Task: estimate the RPBE on r2SCAN geometries result for an Ru atom occupying an Ta site in amorphous TaN (mean over sites) (remark: not checked against measurements; a learned potential made the glass; some hops differ from the host atom's; some hops don't start from their lowest state; sites were chosen for an easy hop of the host's atom).
Answer: binding energy to a neighbouring Ta vacancy (positive if they attract) -0.13 eV and activation energy of the vacancy hop relative to Ta's own (barrier difference less binding) -1.07 eV

Q: What does G0W0@r2SCAN + r2SCAN relaxation energies give for a K_Zr center in monoclinic zirconia (remark: a charge may not be stable; the host's gap may be too narrow; the carriers probably lie mostly on the host's atoms; not converged with the cell's size; not checked against measurements)?
A: The transition level above valence band (0/-1) is 0.93 eV.

Q: What does ωB97M-V//r2SCAN+rVV10 give for Al(NMe2)3 adsorbed on amorphous Al2O3 with 7.2 OH per nm² (coverage 0.90 per nm², reacted: AlC6H19N3 (with H from the surface, on Al and O)) (remark: not checked against measurements; one small patch, and a learned potential made the glass; counts from the monomer, though the vapour can be largely dimers; the surface is metastable, as it has a lower form; other products may be lower)?
A: The reactive adsorption energy from the gas (negative if exothermic) is -3.45 eV.

Q: What does transition-state theory with Eckart tunneling on CCSD(T)//ωB97X-D3(BJ) give for the reaction of In(CH3)3 with HCl to form In(CH3)2Cl and CH4 in the gas phase (remark: the same calculation in ωB97M-V missed its lab check on rates; its basis overbinds saddles with such heavy atoms, so the barrier is probably too low)?
A: The log10 of the rate constant in cm³ molecule⁻¹ s⁻¹ (100 °C, high-pressure limit) is -15.3, the log10 of the rate constant in cm³ molecule⁻¹ s⁻¹ (200 °C, high-pressure limit) is -14.9, the log10 of the rate constant in cm³ molecule⁻¹ s⁻¹ (300 °C, high-pressure limit) is -14.6 and the log10 of the rate constant in cm³ molecule⁻¹ s⁻¹ (400 °C, high-pressure limit) is -14.4.

Q: What does r2SCAN on r2SCAN+rVV10 geometries give for a surface O atom (bonded to Si, and to Si of the adsorbate; 0.1 Å above the adsorbate-free surface's top heavy atom) beside the adsorbed product of the step O-SiMe2(NMe2)* + H → O-SiMe(NMe2)* + CH4 (earlier: SiMe2(NMe2)2 binds at O-H and loses NMe2 as HNMe2) on α-cristobalite SiO2(101) slab with single (Q3) silanols at a coverage of 4.9 nm⁻² (coverage 0.61 per nm²) (remark: the product may have lower forms)?
A: The Bader charge of O (ground state) is -1.63 e and the Bader charge of O (with the core hole, counting its charge) is -0.93 e.

Q: What does rev-vdW-DF2 give for AlH(CH3)2I on the Al-terminated (001) surface of θ-phase CuAl2 (remark: this method missed its lab check)?
A: The formation energy (against Al(s), CH4(g), HI(g) and H2(g)) is -1.42 eV.

Task: estimate the HSE06-D3(BJ)//r2SCAN+rVV10 result for the reaction [C4H10O3Si]H* + Ru(EtCp)2 → [C4H10O3Si]Ru(EtCp)* + EtCpH (Ru(EtCp)2 = bis(ethylcyclopentadienyl)ruthenium) at a full inhibitor layer of butyltrihydroxysilane (bound by Si(nBu)(OH)3 + NH2* → SiC4H11O3* + NH3; 3.4 per nm²) on amorphous Si3N4 with 4.3 NH2 and 4.3 NH per nm² (1.16 nm² cell) (remark: not checked against measurements; its edge-sharing tetrahedra may be unusually reactive; one patch of a glass that a learned potential made; the slab has a lower form).
Answer: transition-state energy (relative to the separated reactants) 2.52 eV, activation barrier (from the adsorbed state) 3.44 eV, reaction energy (from the separated reactants to the adsorbed products) 1.88 eV and reaction energy (from the separated reactants to the separated products) 2.39 eV

Q: What does HSE06 on r2SCAN+rVV10 geometries give for Sn-substituted Pca2₁ HfO2, 18.8% of cation sites (stress-free, one quasi-random Hf26Sn6O64 cell, uniform polarization reversal with oxygen crossing the cation planes, through Pbcm) (remark: not checked against measurements)?
A: The switching barrier is 195.2 meV per formula unit.

Task: estimate the RPBE//rev-vdW-DF2 result for the surface reaction BHF_ads → BF_ads + H_ads on single-crystal Mo(111).
Answer: activation barrier from the adsorbed reactant 0.14 eV

Task: estimate the r2SCAN with semicore states result for a Zn atom (bonded to 4 O at 1.86 to 2.15 Å) in melt-quenched amorphous InGaZnO4 (quench rate 270 K/ps) (defect-free, quenched sample 2) (remark: such values missed their lab check; a learned potential made the glass).
Answer: quadrupole coupling C_Q of ⁶⁷Zn 31.4 MHz

Q: What does r2SCAN-D4/SMD//B3LYP-D4 give for peracetic acid (PAA) oxidation of the Si–Si bond of the Si model cluster SiF3–Si(SiH3)3 in aqueous solution (3 further explicit waters, etchant at 1 mol/L, multistep oxidation) (remark: this method missed its lab check)?
A: The Gibbs energy barrier at 25 °C (largest rise from the reactants or any minimum reached first) is 29.3 kJ/mol and the log10 of the Eyring rate per bond in s⁻¹ (25 °C, 1 mol/L of etchant) is 7.7.

Q: What does r2SCAN+rVV10//rev-vdW-DF2 give for Ru(0001) with adsorbed N2H4 (remark: the same calculation in rev-vdW-DF2 missed its lab check on binding energies)?
A: The harmonic free energy of adsorption at 10 Pa (200 °C) is -0.63 eV, the harmonic free energy of adsorption at 10 Pa (300 °C) is -0.37 eV and the harmonic free energy of adsorption at 10 Pa (400 °C) is -0.12 eV.

Q: What does scalar-relativistic CCSD(T) give for an isolated pair of neutral N and Cl atoms (lowest electronic state found, relative to the separate atoms) (remark: not checked against measurements)?
A: The interaction energy (1.4 Å apart) is -1.762 eV.

Task: estimate the r2SCAN+rVV10 result for the etch step *OH + *OH → *O + H2O(g) (H2O forming from OH and a neighbouring OH; once the site has reacted with 2 HF) on uncovered MgO (100) crystal face (1.41 nm² cell) (remark: the initial surface may have a lower form).
Answer: zero-point correction to the reaction energy (to the separated products) -0.07 eV

Task: estimate the harmonic transition-state theory on r2SCAN+rVV10//rev-vdW-DF2 result for scission of surface-bound CH2C into surface-bound CH2 and a carbon adatom on the N/Ti termination of TiN(100) (remark: the same calculation in rev-vdW-DF2 missed its lab check on barriers; the surface itself rearranges; only an estimate, as no saddle converged).
Answer: log10 of the forward rate constant in s⁻¹ (200 °C) -5.0, log10 of the forward rate constant in s⁻¹ (300 °C) -1.6, log10 of the forward rate constant in s⁻¹ (400 °C) 0.8 and log10 of the backward rate constant in s⁻¹ (300 °C, per site at unit coverages) 13.1

Task: estimate the r2SCAN result for a Zn atom (bonded to 4 O; to 5 O without the defect; 3.18 Å from the defect) at an O vacancy holding two H (charge 0; as two H on metals; the missing O was bonded to 2 Ga and 1 Zn; nearest metals Zn at 1.9 Å, Ga at 1.9 Å, Ga at 2.1 Å, Ga at 3.0 Å and Ga at 3.1 Å) in non-crystalline In–Ga–Zn oxide with [In]:[Ga]:[Zn] = 1:1:4 (remark: such values missed their lab check; a learned potential made the glass; includes a lasting rearrangement of the glass).
Answer: quadrupole coupling C_Q of ⁶⁷Zn -11.2 MHz and field-gradient asymmetry η 0.25